Q: What does PBEsol give for (Ca, Ti)-codoped w-AlN with Ca on 8.33% and Ti on 8.33% of cation sites ((0001) film at -1% biaxial strain, one quasi-random Al40Ca4Ti4N48 cell) (remark: not checked against measurements)?
A: The cell length a is 3.155 angstrom and the lattice constant c is 5.061 angstrom.

Task: estimate the r2SCAN result for Mg+Ti co-substituted GaN in the zinc blende structure (cation site fractions: Mg 8.33%, Ti 8.33%) (stress-free, one quasi-random Ga40Mg4Ti4N48 cell) (remark: not checked against measurements).
Answer: cell length a 4.523 angstrom

Task: estimate the r²SCAN+rVV10 result for w-Al0.958Sc0.042N with a 180° domain wall on (11-20) (the armchair inversion boundary, one random arrangement of 240 sites).
Answer: a_single-domain 3.122 angstrom and single-domain lattice constant c 4.984 angstrom

Q: What does r²SCAN+rVV10 give for Ruddlesden-Popper Sr4Ti3O10 with 1 Sn for Ti in 2 formula units (stress-free, space group C2/m, the ideal Ruddlesden-Popper cell's axes a ≤ b) (remark: not checked against measurements)?
A: The a-axis length is 3.906 angstrom, the lattice parameter b is 3.906 angstrom, the lattice parameter c is 28.327 angstrom, the volume per formula unit is 216.08 Å3 and the average cation–anion–cation bond angle between linked octahedra is 173.8 °.

Q: What does r²SCAN+rVV10 give for perovskite KTaO3 ((001) film at -2% biaxial strain, space group P4mm, pseudocubic axes a ≤ b) (remark: not checked against measurements)?
A: The a-axis length is 3.902 angstrom, the lattice parameter b is 3.902 angstrom, the lattice parameter c is 4.049 angstrom, the volume per formula unit is 61.66 Å3 and the average cation–anion–cation bond angle between linked octahedra is 175.0 °.

Task: estimate the LDA result for (Mg, Ta)-codoped w-AlN with Mg on 16.7% and Ta on 8.33% of cation sites ((0001) film at +2% biaxial strain, one quasi-random Al36Mg8Ta4N48 cell) (remark: not checked against measurements).
Answer: cell length a 3.227 angstrom and lattice constant c 4.889 angstrom

Task: estimate the PBEsol result for rutile-structured TiO2 with 2 aluminum substituted for titanium and 1 missing oxygen atom per 16 formula units (lowest arrangement found, (110) film at 0% biaxial strain, space group Cm, the ideal rutile cell's axes a ≤ b) (remark: not checked against measurements; for one orientation of the dopants).
Answer: a-axis length 4.580 angstrom, lattice parameter b 4.580 angstrom, lattice parameter c 2.933 angstrom, volume per formula unit 30.76 Å3 and maximum deviation of the cell angles from 90° 1.1 °

Task: estimate the HSE06 result for ZrO2:Dy (Pca2₁, 6.25% cation-site substitution, 1.56% of O sites vacant for charge balance) (stress-free, one quasi-random Zr30Dy2O63 cell) (remark: not checked against measurements).
Answer: cell length a 5.282 angstrom, lattice constant b 5.075 angstrom and lattice constant c 5.113 angstrom